| crystal | space group | system | method | maximum long-time d-shell magnetic moment in the paramagnetic phase [μ_B] | instantaneous d-shell moment (maximum over sites) [μ_B] |
|---|---|---|---|---|---|
| MnAl | Pm-3m | Be substituting for Mn, 25% Be | PBEsol+DMFT | 1.511 | 2.318 |